First-principles data

LAK on r2SCAN geometries run on non-crystalline Ga-Zn oxide of metal composition Ga:Zn = 2:1, O atom (bonded to 3 Ga at 1.79 to 2.02 Å), quenched structure 6, no defects (remark: such values missed their lab check; a learned potential made the glass) finished: quadrupole coupling C_Q of ¹⁷O = 4.86 MHz
LAK on r2SCAN geometries run on a-InGaZnO (In:Ga:Zn = 10:1:1), O atom (bonded to 3 In; 3.06 Å from the defect) at interstitial H (charge -1; as a hydroxyl; nearest metals In at 2.7 Å, In at 2.8 Å, In at 2.8 Å, In at 3.0 Å and In at 3.0 Å) (remark: such values missed their lab check; a learned potential made the glass; metals trap two of the electrons, and in HSE06 such forms are almost never as stable as charge +1; includes a lasting rearrangement of the glass) finished: quadrupole coupling C_Q of ¹⁷O = 4.40 MHz
r2SCAN with semicore states run on non-crystalline In-Ga oxide of metal composition In:Ga = 1:2, O atom (bonded to 3 Ga at 1.88 to 1.99 Å), quenched structure 3, no defects (remark: such values missed their lab check; a learned potential made the glass) finished: quadrupole coupling C_Q of ¹⁷O = 5.47 MHz
HSE06 on r2SCAN geometries run on amorphous In-Zn oxide (In:Zn = 5:1), O atom (bonded to 4 In; 2.99 Å from the defect) (the lower in coupling of 2 such) at an O vacancy with one H 2.8 Å away (charge -1; as H on metal; the missing O was bonded to 2 In and 1 Zn; the metals nearest to the vacant site are In at 1.8 Å, Zn at 1.9 Å, In at 2.5 Å, Zn at 2.7 Å and In at 3.6 Å) (remark: such values missed their lab check; a learned potential made the glass; it may ionize in a larger cell; metals trap two of the electrons, and in HSE06 such forms are almost never as stable as charge +1) finished: quadrupole coupling C_Q of ¹⁷O = -1.92 MHz
LAK on r2SCAN geometries run on non-crystalline Ga-Zn oxide of metal composition Ga:Zn = 1:5, O atom (bonded to 1 Ga and 3 Zn at 1.89 to 2.08 Å), quenched structure 5, no defects (remark: such values missed their lab check; a learned potential made the glass) finished: quadrupole coupling C_Q of ¹⁷O = -2.95 MHz
HSE06 on r2SCAN geometries run on a-InGaZnO (In:Ga:Zn = 1:3:2), O atom (bonded to 2 Ga and 1 Zn; 3.64 Å from the defect) at interstitial H (charge -1; as H on metal; nearest metals Zn at 1.7 Å, Zn at 1.7 Å, Ga at 2.6 Å, Ga at 3.0 Å and Zn at 3.6 Å) (remark: such values missed their lab check; a learned potential made the glass; usually not the lowest form at this charge) finished: quadrupole coupling C_Q of ¹⁷O = 5.13 MHz
r²SCAN run on amorphous In-Ga-Zn oxide (In:Ga:Zn = 4:1:1), O atom (bonded to 1 In, 1 Ga and 1 Zn; to 1 In, 1 Ga and 2 Zn without the defect; 3.32 Å from the defect) at an O vacancy (charge +2; the missing O was bonded to 3 In; nearest metals In at 2.3 Å, In at 2.5 Å, In at 2.8 Å, In at 3.0 Å and In at 3.1 Å) (remark: such values missed their lab check; a learned potential made the glass) finished: quadrupole coupling C_Q of ¹⁷O = 3.40 MHz, field-gradient asymmetry η = 0.70
LAK on r2SCAN geometries run on non-crystalline Ga-Zn oxide of metal composition Ga:Zn = 1:2, O atom (neighbours Zn at 1.89 Å (which has 2 O), Zn at 1.92 Å (4 O), Zn at 1.95 Å (4 O); 2.8 Å from the defect) at an O vacancy (charge 0; the missing O was bonded to 4 Zn; nearest metals Zn at 1.4 Å, Zn at 1.4 Å, Zn at 1.7 Å, Zn at 3.1 Å and Zn at 3.4 Å) (remark: such values missed their lab check; a learned potential made the glass; the sign means little, as η is near 1) finished: quadrupole coupling C_Q of ¹⁷O = 3.84 MHz, field-gradient asymmetry η = 0.91